Crystal	Space group	Case	Theory	Remark	Result
In4IrLa	Pmma, No. 51	-	r2SCAN meta-GGA	-	volume per atom 24 A^3/atom
AsPdTb	Pnma, No. 62	H at an interstitial site	r2SCAN meta-GGA	4f moments left out	binding energy of a single interstitial H atom -0.57 eV; ΔV on adding one H atom 4.9 Å^3; change in the cell's net magnetic moment due to a single hydrogen interstitial 0.00 μ_B
Al2As3Ga	Cc, No. 9	-	HSE06 hybrid DFT	-	Nv*K* for holes (HSE06) 1.6; HSE06 hole effective mass along the lightest direction 0.46 m0; HSE06-calculated hole mass mh along the highest-mass direction 0.54 m0; min[E_VB1(k) − E_VB2(k)] for the top two valence bands near the VBM (HSE06) 0.01 eV; assured p-type complexity factor at the HSE06 level 1.6; assured m*_DOS,h (HSE06) 0.68 m0
Cu2S4SnTl2	Ibam, No. 72	-	r2SCAN meta-GGA	-	ΔEf -0.4 eV atom⁻¹
Al16As32Ga15Y	I-42m, No. 121	-	r2SCANh	-	calculated band-gap energy 1.9 eV
Cu3LiSe4Ti	P-43m, No. 215	-	r2SCAN+rVV10	-	ΔEf -0.8 eV atom⁻¹
Ge2Se6Si	C2/c, No. 15	-	r2SCAN+rVV10	-	bulk modulus K 23 GPa
AlH2Sc2	P-3m1, No. 164	-	r2SCAN meta-GGA	-	volume per atom 14 A^3/atom
AgAsS	Pnma	interstitial As	r2SCAN, against HSE06's band edges	-	donor depth below Ec 0.48 eV; acceptor level position above Ev 0.45 eV; energy separation between the deepest defect level and the nearest band edge 0.15 eV
BiTe3Y	R3m, No. 160	-	r2SCAN+D4	-	shear modulus μ 18 GPa; Young's modulus 44 GPa
LaRhZn	Pnma, No. 62	neutral missing La atom, under lanthanum-rich conditions	r2SCAN meta-GGA	-	formation energy E_f 3.4 eV
AgCs2S4V	Fddd, No. 70	-	DD-r2SCANH with spin-orbit coupling	-	difference between the lowest direct and fundamental band gaps (E_dir − Eg) in DD-r2SCANH 0.19 eV